According to r²SCAN, Mg$_6$ScCa$_5$ (Immm) has a shortest Sc–Mg distance of 3.20 angstrom and a shortest Ca–Mg distance of 3.32 angstrom.